InSSc$_{3}$Te$_{5}$ (space group Cm) / optB88-vdW / heat of formation -1.16 eV/atom